Compound & Symmetry & System & Functional & Result \\
\hline
cubic Ag$_{3}$Ta & Pm$\bar{3}$m & - & rev-vdW-DF2 & DOS within ~0.2 eV of E$_{F}$ 1.846 states/eV per atom; average Fermi velocity 2.170 10⁵ m/s \\
trigonal Zn$_{2}$MgO$_{3}$ & P$\bar{3}$m1 & - & hybrid DFT (HSE06) & atomic volume 9.7 A^3/atom \\
CsBiSe2 & R3m & - & DFT-PBEsol & compression modulus 34 GPa \\
tetragonal Pb$_{2}$RuMnGd & I$\bar{4}$m2 & - & SOGGA11 & calculated band gap E$_{g}$ 0.00 eV \\
cubic Co$_{4}$MgCa & F$\bar{4}$3m & +0.75% uniaxial strain along [001] & DFT-PBEsol & atomic volume 13.9 A^3/atom \\
In3GaPAs3 & Cm & -1% biaxial strain in the (001) plane & DFT (r2SCAN) & maximum first-shell P–neighbour separation r$_{max}$ 2.580 Å; perpendicular strain ε$_{⊥}$ along the (001) normal 0.843 % \\
CuAl2-type Cr$_{2}$B & - & - & MN15-L & reflectivity R(λ = 589 nm) 61.66 %; n(589 nm) 3.582; extinction coefficient at 589 nm 4.047; n(193 nm) 1.420; extinction coefficient at 193 nm 2.592 \\
In2Al5As6P & R3m & - & hybrid DFT (HSE06) & calculated band gap E$_{g}$ 1.70 eV \\